Computed values

DD-RSH-CAM run on GaAlAs2 [P3m1], +1% biaxial strain in the (0001) plane finished: calculated bandgap energy = 1.46 eV
PET-OMAD-S (machine-learned potential) run on tetragonal HfTaSi2P2 [#99] (remark: without LO-TO splitting) finished: top zone-centre optical mode = 420 cm-1
SOGGA run on K2HgBr2Cl2 [C2/m] finished: orientationally averaged electronic relative permittivity εr,∞ = 3.373, long-wavelength refractive index n∞ averaged over polarisation directions = 1.836
hybrid DFT (HSE06) run on rhombohedral CrRbF6 [#148], -3.6% biaxial strain parallel to (0001), zero out-of-plane strain (remark: doubtful: the cell may not be fully relaxed; without LO-TO splitting) finished: top zone-centre optical mode = 685 cm-1
rMS-RPBEl run on trigonal cadmium selenide [#152] finished: calculated bandgap energy = 0.17 eV; vs measured: CdSe (P63mc): band gap = 1.75 eV (n-type)
DFT (r2SCAN) run on rhombohedral magnesium telluride [#160], +1% biaxial strain parallel to (0001), zero out-of-plane strain finished: E_strain = 1.809 meV per atom, average in-plane stress (tensile positive) = 0.839 GPa
hybrid DFT (HSE06) run on Cs2AuCl [Cmcm], +1.2% biaxial strain in the (001) plane finished: calculated lowest direct bandgap = 0.963 eV, E_strain = 0.739 meV per atom, average in-plane stress (tensile positive) = 0.222 GPa
hybrid DFT (HSE06) run on orthorhombic MgZrSc2 [#47] finished: average band velocity magnitude at EF = 2.515 10⁵ m/s
MACE-MPA-0 (machine-learned potential) run on SrGaInS4 [P4/nbm] finished: min. optical phonon freq. at Γ (imag. as negative) = 39.31 cm-1
DFT (PBEsol) run on Ir3Si [I4/mcm] (remark: without LO-TO splitting) finished: top zone-centre optical mode = 436 cm-1
hybrid DFT (HSE06) run on tetragonal Al7CuBa2 [#115] finished: bulk modulus B = 55 GPa
DFT (r2SCAN) run on hexagonal WZnN2 [#194], biaxially strained by -2.25% in the (10-10) plane finished: atomic volume = 9.6 Å³/atom
MACE-MPA-0 (machine-learned potential) run on tetragonal GaInAg4O8 [#82] finished: formation energy from the elements = -0.68 eV/atom
DFT (PBEsol) run on tetragonal YbCs2Cl4 [#139], +1.5% biaxial strain parallel to (001), zero out-of-plane strain finished: E_strain = 2.305 meV per atom, average in-plane stress (tensile positive) = 0.795 GPa
hybrid DFT (HSE06) run on rhombohedral Li2RbSbBr6 [#148], biaxially strained by -1.6% in the (0001) plane finished: strain component in the direction normal to (0001) = 1.058 %
DD-r2SCANH+SOC run on orthorhombic TiCsKRbOF5 [#44] finished: calculated lowest direct bandgap = 9.306 eV